* gas-phase dissociative ionization e⁻ + CF3CF=CHF → CF3CFCF⁺ (rearranged) + H + 2 e⁻, parent molecule: (Z)-1,2,3,3,3-pentafluoropropene: ωB97M-V//ωB97X-D3(BJ) thermodynamic threshold (T = 0 K) 12.28 eV
* Si(001)-(2×1) with no spectator adsorbates around the reaction site, reaction Si2H5* → SiH(SiH3)* + H* (decomposition of an adsorbed fragment; the group's H moves to a surface Si atom that is two bonds from its site, and its Si atom bonds to a surface Si atom that is two bonds from its site) at the two atoms of one dimer (Si-Si2H5 and Si-H), lateral cell area of 2.36 nm²: transition-state theory on rev-vdW-DF2//r2SCAN+rVV10 (remark: r2SCAN+rVV10 missed its lab check on barriers; a bare dimer is flat rather than buckled in some state; a lower path may exist; other bonds change too) log10 of the rate coefficient for crossing the barrier, in s⁻¹, at 400 °C 4.8, log10 of the rate coefficient for crossing the barrier, in s⁻¹, at 600 °C 7.0, log10 of the rate coefficient for crossing the barrier, in s⁻¹, at 800 °C 8.3, log10 of the rate coefficient for crossing the barrier, in s⁻¹, at 1000 °C 9.2
* intermediate formed when MoF₆ undergoes gas-phase ligand exchange with AlH₃ to yield MoHF₅ and AlH₂F, spin multiplicity 1, containing both the breaking and the forming bonds: ωB97X-D3(BJ) Mo–F distance (bond broken in the reaction) 2.20 Å, Mayer bond index of the Mo-F bond that the reaction cleaves 0.33, Al–H distance (bond broken in the reaction) 1.83 Å, Mayer bond index of the Al-H bond that the reaction cleaves 0.24, d(Mo–H) for the bond formed by the reaction 1.75 Å, Mayer bond order (MBO) of the Mo–H bond created during the reaction 0.69
* the product complex of the gas-phase abstraction IrCl3 + SiH3 → IrCl2 + SiH3Cl, quartet: PBE0-D3(BJ)//ωB97X-D3(BJ) (remark: not checked against measurements; strong spin-orbit coupling is left out) ΔH(298 K) relative to separated reactants -217.8 kJ/mol
* amorphous Ga2O3, Ga atom (bonded to 5 O; to 6 O without the defect; 2.22 Å from the defect) at an O vacancy holding one H (charge +1; as H on metal; the missing O was bonded to 4 Ga; nearest metals Ga at 1.8 Å, Ga at 2.1 Å, Ga at 2.2 Å, Ga at 2.3 Å and Ga at 3.4 Å): HSE06 on r2SCAN geometries (remark: such values missed their lab check; a learned potential made the glass) ⁷¹Ga C_Q -18.3 MHz
* wurtzite GaN with Mg on 16.7% of the cation sites and Zr on 16.7% of the cation sites, stress-free, one quasi-random Ga32Mg8Zr8N48 cell, single domain: r2SCAN (remark: not checked against measurements) stress-form piezoelectric constant (e33) 1.71 C/m2, stress-form piezoelectric constant (e31) -0.49 C/m2, stress-form piezoelectric constant (e15) -0.26 C/m2, effective piezoelectric stress coefficient e31,f of a clamped film -1.24 C/m2
* SnS-type SnSe monolayer, geometry optimization started from a polar phase: r2SCAN (remark: not checked against measurements) energy of the valence band top measured from the vacuum level above -4.731 eV, conduction band edge with respect to the vacuum level above the slab -3.255 eV
* amorphous phase of InGaZnO₄ (3 K/ps quench), Ga atom (bonded to 4 O; 3.87 Å from the defect) (the lower in shift of 2 such) at an O vacancy holding one H (charge +1; as H on metal; the missing O was bonded to 2 In and 1 Zn; nearest metals Zn at 1.8 Å, In at 2.1 Å, In at 2.1 Å, Ga at 3.3 Å and Zn at 3.5 Å): r2SCAN (remark: not checked against measurements; a learned potential made the glass; without the cell's charged background, about 0.2 eV higher per unit of positive charge; with the core hole its sign may differ) initial-state ΔBE(Ga 1s) vs. the Ga mean in the defect-free film -0.51 eV, initial-state Ga 1s core-level shift (CLS) from the same atom's binding energy in the pristine structure 0.05 eV
* rocksalt ZrC in Fm3̄m, cubic, r2SCAN-optimized geometry: r2SCAN + SOC + Boltzmann transport with a constant relaxation time (remark: the same calculation in r2SCAN missed its lab check on Hall coefficients for a constant mean free path; the mean Hall coefficient's sign depends on the scattering that is assumed) ordinary Hall coefficient R_0 in the weak-field limit at 295 K (negative for electron-like carriers) -1.15 ×10⁻¹⁰ m³/C
* AlH₃F* → AlH₂F* + H* on W(110): RPBE//rev-vdW-DF2 activation energy (E_a) relative to the adsorbed reactant state 0.05 eV
* initially bare TiN(100), after adsorbing 8.4 Br per nm², 0.71 nm² cell: RPBE//r2SCAN+rVV10 work function 5.49 eV, change in work function from the unmodified surface 2.85 eV
* Al(CH₃)₂Cl₂* dissociation into Al(CH₃)Cl₂* and CH₃* on the Al/Rh-terminated RhAl(110) surface: harmonic transition-state theory on rev-vdW-DF2 (remark: this method missed its lab check on barriers) log10(k_f/s⁻¹) at 200 °C 10.4, log10(k_f/s⁻¹) at 300 °C 10.6, log10(k_f/s⁻¹) at 400 °C 10.8, lg(k_rev/s⁻¹) at 300 °C, site-normalised, unit coverages 6.4
* gaseous CH2CCH2, 10 Pa diluted in 100 Pa N₂: unimolecular rate theory on r2SCAN-D4//PBE0-D3(BJ) (remark: the same calculation in ωB97M-V missed its lab check on main-group rates; faster routes may be missing) upper-limit log10 k_tot (k_tot in s⁻¹), single-step unimolecular dissociation, all channels, 100 °C -34.0, upper-limit log10 k_tot (k_tot in s⁻¹), single-step unimolecular dissociation, all channels, 200 °C -23.5, upper-limit log10 k_tot (k_tot in s⁻¹), single-step unimolecular dissociation, all channels, 300 °C -16.7, upper-limit log10 k_tot (k_tot in s⁻¹), single-step unimolecular dissociation, all channels, 400 °C -12.0
* gas-phase reaction Al(CH3CH(CH3)O)(N(CH3)2)2 → Al(CH3CH(CH3)O)(N(CH3)2) + N(CH3)2: optB88-vdW//PBE0-D3(BJ) (remark: not checked against measurements) Δ_rH(298 K) 354.5 kJ/mol
* first-order saddle point on the gas-phase protolysis pathway from SiF₄ + N₂H₄ to SiF₃NHNH₂ + HF, on the singlet surface: ωB97X-D3(BJ) r_H–F (forming bond) 1.14 Å, forming-bond H-F Mayer BO 0.51
* polar orthorhombic (Pca21) Hf0.5Zr0.5O2 with Sc on 3.12% of the cation sites and Ta on 3.12% of the cation sites, stress-free, one quasi-random Hf15Zr15ScTaO64 cell: PBEsol (remark: not checked against measurements) ⟨ε_∞⟩ 5.36
* amorphous In-Ga-Zn oxide (In:Ga:Zn = 2:1:1), Ga atom (bonded to 4 O; 3.05 Å from the defect) at interstitial H (charge -1; as a hydroxyl; nearest metals Ga at 2.5 Å, Ga at 2.6 Å, In at 2.8 Å, Ga at 3.1 Å and Ga at 3.1 Å): r2SCAN (remark: such values missed their lab check; a learned potential made the glass; it may ionize in a larger cell; metals trap two of the electrons, and in HSE06 such forms are almost never as stable as charge +1; includes a lasting rearrangement of the glass; the sign means little, as η is near 1) ⁷¹Ga C_Q -10.7 MHz, η (EFG) 0.97
* cyclo[CCHCHCHCHCH]_ads → cyclo[CCCHCHCHCH]_ads + H_ads at the iridium (111) surface: optB88-vdW//rev-vdW-DF2 (remark: the same calculation in rev-vdW-DF2 missed its lab check) activation energy (E_a) relative to the adsorbed reactant state 0.84 eV
* Ni(CO)4 adsorbed on bare NiSi(010), in the setting Pnma, whose b is the shortest axis, coverage 0.89 per nm², intact: rev-vdW-DF2 (remark: not checked against measurements; may include a relaxation of the slab itself; partly dissociated, with a bond stretched by over 18%; the thin slab distorts; the surface is metastable, as it has a lower form; at best metastable, as a reacted form is lower in r2SCAN+rVV10) binding energy to the surface (negative if bound) -1.51 eV
* α-cristobalite SiO2(101) with 4.9 single silanols per nm², reaction O-Mg(C5H5)* + H2O + H2O → O-Mg(OH)* + CpH + H2O (co-reactant's ligand exchange; following O-H* + MgCp2 → O-Mg(C5H5)* + CpH; the grafted Mg is bonded to one O and one OH of the surface), 1.63 nm² cell: transition-state theory on ωB97M-V//r2SCAN+rVV10 (remark: r2SCAN+rVV10 missed its lab check on barriers; the products lie above the transition state) log10[k(100 °C)/s⁻¹], starting from the adsorbed state -5.0, log10[k(200 °C)/s⁻¹], starting from the adsorbed state -1.3, log10[k(300 °C)/s⁻¹], starting from the adsorbed state 1.0, log10[k(400 °C)/s⁻¹], starting from the adsorbed state 2.7
* tetragonal (P4mm) BaTiO₃(001) sandwiched between short-circuited Cr(001) electrodes, TiO₂-terminated film of 17 cation planes, bcc Cr electrodes coherently strained to the film, sharp interfaces, monodomain: RPBE on r2SCAN+rVV10 geometries (remark: the same calculation in HSE06 missed its lab check; sensitive to spin; carriers spilled into the film in r2SCAN+rVV10, so barriers and fields reflect a pinned band edge, not the interface) electron Schottky barrier height with polarization pointing away from the interface 0.46 eV, n-type Schottky barrier with polarisation pointing towards the interface -0.14 eV, hole injection barrier at the electrode from which the polarization points away 1.43 eV, φ_Bp at the interface where P points from the film into the electrode 2.03 eV
* I atom elimination from InFI₂ upon gas-phase electron capture to leave the InFI⁻ anion: PBE0-D3(BJ)//ωB97X-D3(BJ) (remark: not checked against measurements) thermodynamic threshold (T = 0 K) -0.60 eV
* displacement of 2 H₂O from [Zn(H₂O)₆]²⁺(aq) by C₂O₄²⁻(aq) to form [Zn(C₂O₄)(H₂O)₄](aq), ligand, in any protonation state: oxalate: PBE0-D3(BJ)/SMD//B3LYP-D4 with no outer waters (remark: the same calculation in ωB97M-V/SMD missed its lab check; the method's mean absolute error on like measurements is 8.8 log units) log₁₀ K_bind (25 °C) 13.0
* C2H2 adsorbed on Rh(111): RPBE//rev-vdW-DF2 (remark: the same calculation in rev-vdW-DF2 missed its lab check) ΔE_ads (negative for stable adsorption) -2.10 eV, formation energy ΔE_f with respect to gaseous CH₄ and H₂ 2.44 eV